Simulation summary

| Crystal | Symmetry | Functional | Bulk modulus [GPa] |
|---|---|---|---|
| ScHf2N3 | P-3m1, trigonal | DFT (r2SCAN) | 256 |
| Sc3IrC4 | Immm, orthorhombic | DFT (r2SCAN) | 201 |
| Ba8Ag2Zn | C2/m, monoclinic | DFT (r2SCAN) | 12 |
| NiAuAl4 | P4/mmm, tetragonal | DFT (r2SCAN) | 118 |